Simulation summary

Calculations on N replacing O (6-fold site) in BaZrO3 (I4/mcm) (doped with 8.33% nitrogen) with GGA-PBEsol yield a total spin moment per cell of 1 μ_B and a maximum atom-resolved spin moment of 0.580 μ_B. Calculations on Si substituting for B (site 2 of 2) in Al2BAs3 (P3m1) (1 in 6) with GGA-PBE (remark: doubtful) yield a total spin moment per cell of 0.375 μ_B and a maximum atom-resolved spin moment of 0.050 μ_B. With GGA-PBE, we obtain for a neutral O vacancy (next to 1 Ti) in tetragonal BaTiO3 (P4mm) (30-atom supercell) (remark: doubtful: the moment doesn't fit the electron count, so bands are partly filled on this k-mesh) a total spin moment per cell of 1.788 μ_B and a maximum atom-resolved spin moment of 0.330 μ_B. Calculations on a neutral Sc vacancy in CdSc2O4 (Fd-3m) (28-atom supercell) with GGA-PBEsol (remark: doubtful) yield a total spin moment per cell of 3 μ_B. Calculations on K4Ta2Sb2O11N (Pm) (large pair separation) with r²SCAN yield a total spin moment per cell of 2 μ_B and a maximum atom-resolved spin moment of 0.633 μ_B. Calculations on a neutral Cd vacancy in PbCdI4 (R-3m) (24-atom supercell) with PBE+D3 (remark: doubtful: the moment doesn't fit the electron count, so bands are partly filled on this k-mesh) yield a total spin moment per cell of 1.852 μ_B and a maximum atom-resolved spin moment of 0.263 μ_B. Calculations on Sb substituting for Se (site 3 of 5) in CdZn4Se5 (R3m) (20% Sb) with DFT-LDA (remark: doubtful) yield a total spin moment per cell of 0.183 μ_B and a maximum atom-resolved spin moment of 0.056 μ_B. With r²SCAN, we obtain for N substituting for O (site 3 of 6) in TaVO5 (Pmm2) (5% N) a total spin moment per cell of 1 μ_B. With GGA-PBEsol, we obtain for neutral H at an interstitial site in B3 BeSe (54-atom supercell) (remark: doubtful: the moment doesn't fit the electron count, so bands are partly filled on this k-mesh) a total spin moment per cell of 0.750 μ_B and a maximum atom-resolved spin moment of 0.124 μ_B. With mBJ, we obtain for Cu replacing Mg (site 1 of 3) in Mg5Zn2O7 (C2/m) (doped with 20% copper) a total spin moment per cell of 1 μ_B and a maximum atom-resolved spin moment of 0.796 μ_B. Calculations on a neutral Li-on-Mn antisite in Li2MnCl4 (Fmmm) (28-atom cell) with revPBE yield a total spin moment per cell of 4.005 μ_B and a maximum atom-resolved spin moment of 4.554 μ_B. With PBE+D3(BJ), we obtain for Bi replacing Se (site 2 of 3) in Cd4SSe3 (P3m1) (1-in-12 replacement) (remark: doubtful: the moment doesn't fit the electron count, so bands are partly filled on this k-mesh) a total spin moment per cell of 0.604 μ_B and a maximum atom-resolved spin moment of 0.123 μ_B. Calculations on Fe substituting for Sn (site 2 of 3) in HfSn3O8 (Pmmm) (1 in 6) with r²SCAN (remark: doubtful: the moment doesn't fit the electron count, so bands are partly filled on this k-mesh) yield a total spin moment per cell of 2.667 μ_B and a maximum atom-resolved spin moment of 2.532 μ_B. Calculations on a neutral Ga vacancy (6-fold site) in InGa2AlO6 (Cm) (30-atom cell) with GGA-PBEsol yield a total spin moment per cell of 3 μ_B and a maximum atom-resolved spin moment of 0.534 μ_B. Calculations on a neutral Hf vacancy (site 2 of 2) in HfTiO4 (Cm) (36-atom supercell) with GGA-PBE (remark: doubtful) yield a total spin moment per cell of 4 μ_B. Calculations on Si replacing P in wurtzite AlP (1-in-18 replacement) with rSCAN (remark: doubtful: the moment doesn't fit the electron count, so bands are partly filled on this k-mesh) yield a total spin moment per cell of 0.778 μ_B and a maximum atom-resolved spin moment of 0.115 μ_B. With GGA-PBE, we obtain for Bi replacing Zr in HfZrSnS6 (P3m1) (1-in-4 replacement) (remark: doubtful) a total spin moment per cell of 0.247 μ_B and a maximum atom-resolved spin moment of 0.031 μ_B. With mBJ, we obtain for Pb replacing Ga in GaAlN2 (P3m1) (1-in-9 replacement) a total spin moment per cell of 1 μ_B and a maximum atom-resolved spin moment of 0.231 μ_B. With GGA-PBE, we obtain for a neutral N vacancy (site 7 of 8) in GeSi2N4 (Pm) (28-atom cell) (remark: doubtful) a total spin moment per cell of 0.500 μ_B and a maximum atom-resolved spin moment of 0.059 μ_B. Calculations on a neutral Mg vacancy in wurtzite MgTe (36-atom supercell) with PBE+D3(BJ) (remark: doubtful) yield a total spin moment per cell of 2 μ_B. Calculations on Fe replacing Al in In2AlGaP2As2 (Fmm2) (1-in-4 replacement) with r²SCAN yield a total spin moment per cell of 5 μ_B and a maximum atom-resolved spin moment of 3.502 μ_B. Calculations on Br replacing S (site 2 of 4) in W3MoS8 (Pmm2) (1-in-16 replacement) with PBE+D3(BJ) (remark: doubtful) yield a total spin moment per cell of 0.281 μ_B and a maximum atom-resolved spin moment of 0.053 μ_B. Calculations on a neutral B vacancy (site 1 of 3) in LaBN2 (P-1) (24-atom supercell) with RPBE+D3 yield a total spin moment per cell of 1 μ_B and a maximum atom-resolved spin moment of 0.217 μ_B. With rev-vdW-DF2, we obtain for a neutral Mo-on-S antisite defect in bulk Janus 2H-MoSSe (24-atom supercell) a total spin moment per cell of 2.004 μ_B and a maximum atom-resolved spin moment of 1.549 μ_B.